orthorhombic Mn$_2$FeCo$_3$Sb$_3$ (Imm2, #44)
functional: r²SCAN
maximum local magnetic moment: 3.62 Bohr magnetons
saturation magnetization: 0.80 T
absolute value of the spin polarization at E$_F$: 92 %
magnetic energy difference ΔE = E$_{other}$ − E$_{FM}$ (lowest-energy other order): 46 meV per magnetic atom

orthorhombic RbBaTaS$_4$ (Pnma, #62)
functional: HSEsol
heat of formation: -1.64 eV per atom

trigonal V$_{14}$Se$_3$S$_{25}$ (P3, #143)
functional: r2SCAN+rVV10
ρ$_{calc}$: 3.72 g cm⁻³
decomposition energy (negative if stable): 41 meV atom⁻¹
cohesive energy (E$_{coh}$): 4.69 eV per atom

trigonal U$_2$GeO$_2$ (P-3m1, #164)
functional: r²SCAN
calculated bandgap: 0.00 eV

orthorhombic TbNbO$_4$ (Imm2, #44)
functional: r²SCAN
remark: 4f levels left out
calculated E$_g$^dir: 4.49 eV

hexagonal NbBAs (P6$_3$/mmc, #194)
functional: GGA-PBE
V/N: 13.6 Å3/atom

orthorhombic Sn$_2$IF$_3$ (Cmcm, #63)
functional: r²SCAN
high-frequency dielectric constant ε$_∞$ (r2SCAN): 4.57

cubic Au$_4$Al (P2$_1$3, #198)
functional: r²SCAN
heat of formation: -0.21 eV per atom

orthorhombic La$_2$Mn$_2$O$_7$ (Cmc2$_1$, #36)
functional: r²SCAN
calculated bandgap: 0.74 eV

tetragonal Cd$_3$MnTe$_4$ (I-42m, #121)
functional: r2SCAN+rVV10
heat of formation: -0.52 eV per atom

trigonal Rb$_2$Fe$_4$O$_7$ (P-31m, #162)
functional: r2SCAN+U
calculated E$_g$^dir: 2.40 eV

hexagonal KAsF$_6$ (P6$_3$mc, #186)
functional: GGA-PBE
ρ$_{calc}$: 1.74 g cm⁻³
decomposition energy (negative if stable): 24 meV atom⁻¹
cohesive energy (E$_{coh}$): 3.74 eV per atom

hexagonal ZrZn$_2$ (P6/mmm, #191)
functional: r²SCAN
ρ$_{calc}$: 7.21 g cm⁻³
decomposition energy (negative if stable): 23 meV atom⁻¹
cohesive energy (E$_{coh}$): 3.22 eV per atom
DOS at the Fermi level: 0.70 per eV per atom
measured: ZrZn2 (cubic, Fd-3m): density = 7.16 g/cm³

fluorite-type SrF$_2$
functional: DD-RSH-CAM with spin-orbit coupling
calculated bandgap: 13.09 eV

rhombohedral KFe$_3$O$_5$ (R32, #155)
functional: r²SCAN
maximum local magnetic moment: 3.81 Bohr magnetons
saturation magnetization: 0.00 T
magnetic energy difference ΔE = E$_{other}$ − E$_{FM}$ (lowest-energy other order): -380 meV per magnetic atom

tetragonal La$_2$Fe$_2$O$_3$S$_2$ (I4/mmm, #139)
functional: HSE
calculated bandgap: 2.83 eV

FeBrF2 (C2221)
functional: r2SCAN+U
magnetic moment: 0.00 Bohr magnetons per atom

orthorhombic LiCo$_5$ (Cmmm, #65)
functional: r²SCAN
maximum local magnetic moment: 2.05 Bohr magnetons
saturation magnetization: 1.66 T
absolute value of the spin polarization at E$_F$: 66 %
magnetic energy difference ΔE = E$_{other}$ − E$_{FM}$ (lowest-energy other order): 175 meV per magnetic atom

orthorhombic Ca$_4$Mn$_3$O$_9$ (Imm2, #44)
functional: r2SCAN+U
magnetic moment: 0.00 Bohr magnetons per atom

PbBrCl (Pnma)
functional: r2SCAN+rVV10
heat of formation: -1.28 eV per atom

Cu3Au-type Pd$_3$Sn
functional: r²SCAN
modulus of rigidity: 62 GPa
Young's modulus (Y): 165 GPa

orthorhombic NOBr (Pnma, #62)
functional: r2SCAN+D4
heat of formation: 0.07 eV per atom

hexagonal NaMgP (P-62m, #189)
functional: r2SCAN+rVV10
heat of formation: -0.65 eV per atom

tetragonal Ni$_3$Al$_6$Si (I4/mmm, #139)
functional: r²SCAN
V/N: 14.1 Å3/atom